Calculated properties

Calculations on tin(IV) selenide (R3̄m, rhombohedral) (T = 600 K) with r2SCAN+rVV10 yield a cubic anharmonicity of the forces at classical thermal amplitudes as a percentage of the harmonic term of 24, a 4ph percentage of the scattering rate of heat-carrying modes of 10 and a percentage of lattice thermal conductivity from wave-like tunnelling of 3.
With r2SCAN+rVV10 and r2SCAN, we obtain for Cd₄SeS₃ (R3m, rhombohedral) a k²_max (thickness-shear mode) of 4.7 %, a highest transverse thin-film piezoelectric coefficient e_31,f of 0.35 C/m² and a highest figure of merit for piezoelectric energy harvesting of 1.5 GPa.